First-principles data

Formula	Space group	Case	Theory	Remark	Result
BN	F-43m	Zn on B's site, net spin 1 μB at charge 0 and 0 μB at charge -1	DFT-r2SCAN	such barriers missed their lab check, and real ones can be far lower	Marcus hole-capture barrier, q = -1 0.10 eV
4H-SiC	-	F-on-C substitution adjacent to a vanadium-on-Si substitution, 4H polytype, charge +3, spin 1/2, on the quasi-cubic site of C and the quasi-cubic site of Si, about C1 symmetry, nucleus: V with 4 C at 1.89 to 2.18 Å and 3 Si at 2.56 to 2.62 Å, part of the defect and with the most spin	PBEsol on HSE06 geometries	not checked against measurements	vanadium-51 quadrupolar coupling CQ -10.4 MHz
slab model of the monoclinic HfO₂ (001) surface (P21/c, free-standing, 6 cation layers)	-	2×1 cell, bare, doped with 1 Al for Hf and 1 F for O per 53 Å² cell, dopants in the outermost cation layer	r²SCAN on r²SCAN+rVV10 geometries	the same calculation in r2SCAN+rVV10 missed its lab check; includes a lasting rearrangement of the host	ΔE_seg vs. mid-slab site (< 0 if segregation is favored) -1.947 eV per Al
a single Al adatom on Ir(110)	-	-	DFT-PBEsol	the same calculation in r2SCAN+rVV10 missed its lab check on barriers	lowest hopping diffusion barrier 0.321 eV; second-lowest directional hopping barrier for surface diffusion 1.369 eV; activation energy for adatom exchange with a surface atom 1.045 eV
In-adatom-stabilized clean InN(0001)-(2×2) surface	-	reaction Ga(C2H5)3(g) → Ga(C2H5)2* + C2H5* (dissociative adsorption; Ga(C2H5)2 goes to the In adatom and C2H5 to the In rest atom) at an adatom and the nearest rest atom (bare In and bare In), 1.30 nm² cell	transition-state theory on rev-vdW-DF2//r²SCAN+rVV10	r2SCAN+rVV10 missed its lab check on barriers; a barrierless path may exist; a lower path may exist	log10 of the rate constant in s⁻¹ from the adsorbed state at 400 °C 11.4; log10 of the rate constant in s⁻¹ from the adsorbed state at 550 °C 11.7; log10 of the rate constant in s⁻¹ from the adsorbed state at 700 °C 11.9
amorphous SiO₂ functionalized with 2.1 trimethylsilyloxy and 2.1 OH groups per nm²	-	one impact of a neutral 50 eV Ar atom, incident along the normal, on a line that passes 1.65 Å from H 1.5 Å above the top and 0.92 Å from O 1.2 Å below the top, slab at 0 K, at the moment of the greatest force on the projectile	r²SCAN molecular dynamics	the total energy wasn't well conserved; one trajectory, not a mean; a learned potential made the glass	Ek(projectile) 32.89 eV
single Ta atom on freestanding monolayer 1H-MoSe₂ with one Mo and three adjacent Se atoms removed from the upper face	-	-	RPBE on r²SCAN+rVV10 geometries	the same calculation in r2SCAN+rVV10 missed its lab check	depth of the deepest binding site below the free-atom energy (positive if bound) 8.63 eV; energy of the transition state for crossing the sheet, with the free atom as zero -7.23 eV; relative energy of the deepest site (zero: adatom on pristine sheet) -6.93 eV; energy relative to an adatom on the pristine sheet at the transition state for passing through -5.53 eV
vapor-phase conversion of ScH₂Cl and SiH₄ into ScH₃ and SiH₃Cl by exchange of ligands	-	-	CCSD(T)//ωB97X-D3(BJ)	not checked against measurements	298 K reaction enthalpy 150.9 kJ mol⁻¹
bare tetragonal SrTiO3(001), TiO2-ended	-	ordered monolayer of the sulfonic acid C6H6O3S (R-SO3H → RSO3* + H*, R = phenyl, H* on a surface anion), 4.95 molecules per nm², 3 per cell	r²SCAN+rVV10 on rev-vdW-DF2 geometries	not checked against measurements	reaction energy per molecule relative to the uncoated surface and gas-phase molecules (negative = favorable) -2.48 eV
cubic Co	Fm-3m	point defect Ru_Co, 108-site supercell	DFT-r2SCAN	-	local magnetic moment on Ru 1.26 Bohr magnetons
Ta(NtBu)(NEt2)3 adsorbed on Si0.5Ge0.5(100)-(2×1), with one Cl on each dimer atom	-	coverage 0.41 per nm², intact	r²SCAN+rVV10	not checked against measurements; the gap nearly closes, so it's sensitive to the cell and method; one random arrangement of the alloy	E_slab+ads − E_slab − E_ads,free -0.73 eV
O vacancy near the SiO₂/strained-Si₀.₇₅Ge₀.₂₅(110) interface, strain set by Si	-	0.1 Å into the Si0.75Ge0.25 from interface 1, total charge 0, reaction: Si-Si + H2 → Si-H + H-Si	r²SCAN+rVV10	one path at one site in one model; not checked against measurements	energy barrier from the initial state to the transition state 2.21 eV; reverse barrier 2.41 eV; energy difference between final and initial states, E_f − Ei -0.19 eV
polar orthorhombic (Pca21) ZrO2 with Sr on 3.12% of the cation sites, compensating vacancies on 1.56% of the O sites and uncompensated vacancies on 3.12% of the O sites	-	stress-free, one quasi-random Zr31SrO61 cell	DFT-r2SCAN	not checked against measurements	calculated band gap Eg (counting any defect levels) 1.56 eV
gas-phase abstraction Mo((CH3)3CN)2(N(CH3)2)2 + CH3 → Mo(CH3C(CH2)(CH3)N)((CH3)3CN)(N(CH3)2)2 + CH4	-	-	PW6B95-D3(BJ)//ωB97X-D3(BJ)	the same calculation in ωB97M-V missed its lab check on activation energies	H(TS) − H(separated reactants) at 298 K on the doublet (S = 1/2) surface 38.7 kJ mol⁻¹
uncoated wurtzite-phase ZnO (10-10)	-	ordered monolayer of the thiol C6HF5S (R-SH → RS* + H*, R = pentafluorophenyl, H* on a surface anion)	BEEF-vdW on rev-vdW-DF2 geometries	not checked against measurements; a small difference, which magnifies errors	reaction energy per additional molecule as coverage goes from 2.39 to 2.98 nm⁻² (negative if favourable) -2.1 eV; reaction energy per additional molecule as coverage goes from 2.98 to 3.98 nm⁻² (negative if favourable) -1.5 eV
uncovered (111) face of CoSi₂ with a terminal silicon–cobalt–silicon trilayer	-	C atom (bonded to 3 H and N; one of 8 alike) of intact adsorbed Ti(NMe2)4, coverage 0.91 per nm²	PBEsol ΔSCF on r²SCAN+rVV10 geometries	not checked against measurements	core-level C 1s binding-energy shift (relative to C bonded to 3 H and N in gaseous Ti(NMe2)4, a mean over 8 such atoms, after adding the adsorbate-free surface's work function) -0.22 eV
monoclinic (P21/c) Hf0.25Zr0.75O2 with Al on 6.25% of the cation sites and compensating vacancies on 1.56% of the O sites	-	stress-free, one quasi-random Zr23Hf7Al2O63 cell	DFT-HSE06	not checked against measurements	one third of the trace of the optical dielectric tensor 4.35
amorphous In-Ga-Zn-O (In:Ga:Zn = 2:1:2)	-	Zn atom (bonded to 4 O; 2.80 Å from the defect) at an O vacancy holding one H (charge -1; as H on metal; the missing O was bonded to 1 Ga and 3 Zn; nearest metals Zn at 1.7 Å, Ga at 2.1 Å, Zn at 2.5 Å, Zn at 2.8 Å and In at 2.8 Å)	DFT-r2SCAN	not checked against measurements; a learned potential made the glass; it may ionize in a larger cell; metals trap two of the electrons, and in HSE06 such forms are almost never as stable as charge +1; without the cell's charged background, about 0.2 eV higher per unit of positive charge; with the core hole its sign may differ	initial-state zinc 1s core-electron binding energy minus its mean value in the film without defects 0.39 eV; Zn 1s binding energy shift in the initial-state approximation, relative to the same atom without the defect 0.21 eV
the reaction N2H4* → 2 NH2* on Rh(111) precovered with 3.0 PF3 per nm²	-	1.01 nm² cell	r²SCAN+rVV10//rev-vdW-DF2	the same calculation in rev-vdW-DF2 missed its lab check on clean surfaces' barriers; the slab's lower magnetic state isn't used	activation energy from the adsorbed reactant 0.61 eV; reverse reaction barrier with respect to separately adsorbed products 1.91 eV; difference in gas-referenced transition-state energy between the covered and clean surfaces (covered − clean) -0.12 eV
m-HfO₂	-	point defect Te_O, charge +1, spin 1/2, on the O site with 3 Hf at a mean 2.08 Å, about C1 symmetry, nucleus: O with 3 Hf at 2.09 to 2.34 Å, 2.43 Å from the atom with the most spin	r²SCAN on HSE06 geometries	this charge is never the stable one; in a test radical the isotropic part was over 25% off the all-electron value	Fermi contact hyperfine coupling a_iso of ¹⁷O -55.1 MHz; anisotropic ¹⁷O hyperfine coupling constant b (A∥ = a + 2b) -22.5 MHz
transfer of one hydrogen atom from Ni(CH₂CHCH₂)₂* to the surface, leaving Ni(CH₂CHCH₂)(CH₂CHCH)*, on Cl-modified NiSi(111) (Ni/Si-terminated, 5.2 preadsorbed Cl/nm²)	-	1.16 nm² cell	rev-vdW-DF2	this method missed its lab check on clean surfaces' barriers; the barrier may be too high, as the path starts above the reactants' lowest state; the layer rearranges into a higher form than its reference, and a lower one may exist; the search may have missed a lower arrangement of the layer	ETS − E(gas-phase reactant) -0.46 eV
amorphous In-Ga-Zn-O (In:Ga:Zn = 2:3:1)	-	Ga atom (neighbours O at 1.80, 1.81, 1.82 and 1.91 Å; nearest metal Ga at 2.81 Å; 2.28 Å from the defect) at an O vacancy (charge +2; the missing O was bonded to 1 In and 2 Ga; nearest metals Ga at 2.3 Å, Ga at 2.4 Å, In at 2.6 Å, Zn at 2.8 Å and Ga at 3.1 Å)	LAK ΔSCF on r²SCAN geometries	not checked against measurements; a learned potential made the glass; includes a lasting rearrangement of the glass; without the cell's charged background, about 0.2 eV higher per unit of positive charge	core-electron binding energy shift ΔCEBE of Ga 2p from the Ga mean in the defect-free film -0.01 eV
amorphous In-Ga-Zn-O (In:Ga:Zn = 5:1:3)	-	17 O atoms (those within 4 Å of the defect) at an O vacancy holding two H (charge 0; as two H on metals; the missing O was bonded to 2 In and 2 Zn; nearest metals In at 2.1 Å, Zn at 2.3 Å, In at 2.4 Å, Zn at 2.6 Å and Zn at 3.7 Å)	DFT-r2SCAN	not checked against measurements; a learned potential made the glass	average O 1s XPS binding-energy shift (initial-state approximation, referenced to the same atoms without the defect) -0.04 eV
HfZrO4	Pc	W on Hf's site next to interstitial H, net spin 1 μB at charge 0 and 2 μB at charge -1, in a metastable form at charge -1	HISS	the carrier changes its orbital on the way; one vibration describes it poorly; the host also self-traps holes; such barriers missed their lab check, and real ones can be far lower	Marcus hole-capture barrier, q = -1 1.47 eV
gaseous BaI2	-	name: barium diiodide	binary-encounter-Bethe (BEB) theory on G0W0 levels//ωB97X-D3(BJ)	not checked against measurements; too low, as an outer core shell is left out	electron-impact total ionization cross section (TICS) at 10 eV 1.32 Å²; electron-impact total ionization cross section (TICS) at 12 eV 4.46 Å²; electron-impact total ionization cross section (TICS) at 15 eV 8.30 Å²; electron-impact total ionization cross section (TICS) at 20 eV 12.4 Å²; electron-impact total ionization cross section (TICS) at 30 eV 16.5 Å²; electron-impact total ionization cross section (TICS) at 50 eV 17.6 Å²
zinc blende AlP	-	point defect Auᵢ, with the pure elements as reservoirs	DFT-HSE06	a lower state may be missing; not checked against measurements	defect formation energy at mid-gap 2.30 eV; thermodynamically stable charge state at EF = E_VBM + Eg/2 1 e; E_form at the VBM (q = +1) 1.16 eV; E_form at the VBM (q = 0) 3.23 eV; E_form at the VBM (q = -1) 5.39 eV
cubic RhAl	Pm-3m	chromium impurity atoms dissolved, rich limits set by the pure elements or spontaneous vacancies, ignoring other compounds	RPBE on r²SCAN geometries	the same calculation in r2SCAN missed its lab check	activation energy for Al-vacancy-mediated diffusion at equilibrium under Rh-rich conditions, referenced to the most stable site 2.73 eV; Al-rich equilibrium activation enthalpy of diffusion via V_Al, with its most stable site as the zero of energy 5.56 eV
the reaction Ru(chd)(CO)3* → Ru(chd)(CO)2* + CO* on Ru(10-15) precovered with 5.9 NH per nm²	-	1.69 nm² cell, chd: 1,3-cyclohexadiene	harmonic transition-state theory on r²SCAN+rVV10//rev-vdW-DF2	the same calculation in rev-vdW-DF2 missed its lab check on clean surfaces' barriers; the layer rearranges into a higher form than its reference, and a lower one may exist; an adsorbed state may be short-lived; the search may have missed a lower arrangement of the layer; may be too fast, as any rise to the separated fragments isn't counted	base-10 logarithm of the forward reaction rate constant in s⁻¹ at 200 °C 11.5; base-10 logarithm of the forward reaction rate constant in s⁻¹ at 300 °C 11.9; base-10 logarithm of the forward reaction rate constant in s⁻¹ at 400 °C 12.1
extra rhodium atom in phosphosilicate glass with a 1:8 P-to-Si ratio	-	charge +1, Fermi level at mid-gap, mean over cells' lowest sites	PBEsol on r²SCAN geometries	not checked against measurements; the glass is a bond-switching model	dissolution energy relative to bulk Rh 4.33 eV; solution energy relative to a free Rh atom -2.34 eV
amorphous In-Ga-Zn-O (In:Ga:Zn = 2:1:3)	-	O atom (of a hydroxyl; neighbours Ga at 2.02 Å (which has 6 O), Zn at 2.08 Å (4 O); H at 0.987 Å; 0.99 Å from the defect) at interstitial H (charge +1; as a hydroxyl; nearest metals Zn at 2.3 Å, Ga at 2.5 Å, Ga at 2.6 Å, In at 2.6 Å and In at 2.9 Å)	LAK with a full core hole on r²SCAN geometries	such values missed their lab check; a learned potential made the glass	O K-edge absorption onset shift relative to the same atom without the defect 1.43 eV; O K-edge absorption centroid shift relative to the same atom without the defect 0.44 eV
the aqueous cleavage of the Hf-O bond of HfF3-OSi(OH)3 (a cluster model of a silicate of Hf) by HCl	-	3 further explicit waters, etchant at 1 mol/L, its parts already together, an alternative to the lowest path found, a path on which the metal first binds the new group	ωB97M-V/C-PCM//B3LYP-D4	this method missed its lab check; the metal has fewer neighbors than in many solids, so may react far more easily than its film; the metal may hold too few waters; ωB97M-V's barriers on metals are below measured ones; forms with a further bridge, which can be much lower, were left out	largest free energy barrier at 25 °C measured from the reactants or any preceding minimum 55.6 kJ mol⁻¹
short-circuited Mo(110)/Pca2_1-Hf₀.₅Zr₀.₅O₂(001)/Mo(110) heterostructure	-	8 cation planes thick, ordered alloy, bcc Mo strained to fit the film, single domain, polarization counted from cubic fluorite, with Ge in place of all the outermost cations at its top interface, polarized away from the top interface, planes counted from the interface that the polarization points away from	r²SCAN+rVV10	not checked against measurements; an interface reacted; the film became distorted at an interface	Bader charge averaged over the cations in cation plane 1 1.55 e; Bader charge averaged over the cations in cation plane 2 2.68 e; Bader charge averaged over the cations in cation plane 3 2.67 e; Bader charge averaged over the cations in cation plane 4 2.67 e; Bader charge averaged over the cations in cation plane 5 2.67 e; Bader charge averaged over the cations in cation plane 6 2.67 e